Within r2SCAN meta-GGA, a regular Ge-Ge bond near the Ge(001)/GeO₂ interface (nitrided GeO₂) (1.1 Å into the Ge from interface 2, at a site bonded to 3 Ge + 1 N) (remark: one site in one model; one charge is only metastable; its rebonding leaves an atom further out short of a bond; the same calculation in HSE06 missed its lab check) is found to have a +2/+1 trap level above the germanium valence band edge of -0.11 eV and a +1/0 trap level above the germanium valence band edge of -1.34 eV.